DFT results

trigonal LiPtTeO6 (space group P-31c) | r2SCAN | spontaneous magnetization 0.11 T | spin polarization at EF -95 %
monoclinic Na2UPuBr8 (space group P2/m) | r²SCAN+U | spontaneous magnetization 0.22 T
monoclinic MnFeCl6 (space group C2/m) | r²SCAN+U+rVV10 | spontaneous magnetization 0.065 T
rhombohedral CeEuN2 (space group R-3m) | r2SCAN | spontaneous magnetization 1.25 T | spin polarization at EF 95 %